{"formula": "h-BN", "sg": "P63/mmc", "case": "Be on B's site next to Be on B's site, at the measured lattice, charge 0, spin 1, about C1 symmetry, nucleus: N with 2 B at 1.46 to 1.47 Å and 1 Be at 1.65 Å, 2.71 Å from the atom with the most spin", "xc": "HSE06 hybrid DFT", "¹⁴N Fermi contact hyperfine constant [MHz]": 10.4, "¹⁴N dipolar HFCC A_dip (A∥ = A_iso + 2A_dip) [MHz]": 14.9, "C_Q(¹⁴N) [MHz]": 4.49, "EFG asymmetry (V_xx − V_yy)/V_zz": 0.44, "Voronoi atomic spin population ρ [electrons]": 0.594, "s contribution to the site's PAW-sphere spin magnetisation [electrons]": 0.015}